## Mg4ZnO5 in C2/m, (100) surface, 8.6 Å film
rigid-ion Morse (force field) results
γ_surf: 2.9 J/m2

## WS2, sheet
DFT (PBE) results
calculated band gap: 2.0 eV

## In, (0001)-oriented slab, with a thickness of about 8 Å
DFT (PBE) results
work function Φ: 3.8 eV

## L10 NiFe in P4/mmm, tetragonal, (110)-oriented surface, thickness t = 8.7 Å
DFT (PBEsol) results
γ_surf: 2.8 J/m2